1. amorphous InGaZnO4, In atom (with a share of the trapped electrons; neighbours O at 2.06, 2.15 and 2.16 Å; nearest metal In at 2.87 Å; 3.64 Å from the defect) at an O vacancy holding one H (charge -1; as H on metal; the missing O was bonded to 2 In and 1 Zn; nearest metals In at 2.0 Å, In at 2.1 Å, Zn at 2.4 Å, Ga at 2.8 Å and Ga at 2.9 Å): r2SCAN meta-GGA (remark: a learned potential made the glass; metals trap two of the electrons, and in HSE06 such forms are almost never as stable as charge +1) gain of s electrons in the atom's sphere (relative to the same atom without the defect) 0.20
2. amorphous In-Ga-Zn oxide (In:Ga:Zn = 2:1:1), O atom (bonded to 2 In and 1 Ga; to 3 In and 1 Ga without the defect; 3.45 Å from the defect) at interstitial H (charge +1; as a hydroxyl; nearest metals Ga at 2.3 Å, Zn at 2.5 Å, In at 2.7 Å, Ga at 2.7 Å and Zn at 2.8 Å): r2SCAN meta-GGA (remark: such values missed their lab check; a learned potential made the glass) quadrupole coupling C_Q of ¹⁷O -2.33 MHz, field-gradient asymmetry η 0.89
3. clean C54-TiSi2(001) surface, reaction Hf(NMe2)4 → C8H23HfN4* + H* (by C-H scission; Hf(NMe2)4 = tetrakis(dimethylamido)hafnium), 1.57 nm² slab cell, gas phase at 10 Pa: transition-state theory on rev-vdW-DF2//r²SCAN+rVV10 (remark: this method missed its lab check on sticking probabilities; assumes that the H is carried off; the slab has a lower form; with estimated vibrations) log10 of the net rate per site in s⁻¹, ignoring competing reactions (150 °C) 2.0, log10 of the net rate per site in s⁻¹, ignoring competing reactions (250 °C) 3.8, log10 of the net rate per site in s⁻¹, ignoring competing reactions (350 °C) 4.0, log10 of the net rate per site in s⁻¹, ignoring competing reactions (450 °C) 4.0
4. amorphous Ta2O5 with 4.7 OH/nm², reaction O-H* + Ru(dmbd)(CO)3 → O-Ru(CO)3(dmbd·H)* (Ru(dmbd)(CO)3 = tricarbonyl(2,3-dimethylbutadiene)ruthenium), 1.27 nm² surface unit cell: ωB97M-V//r²SCAN+rVV10 (remark: not checked against measurements; one patch of a glass that a learned potential made; the slab has a lower form) reaction energy (from the separated reactants to the adsorbed products, with the surface annealed) -1.27 eV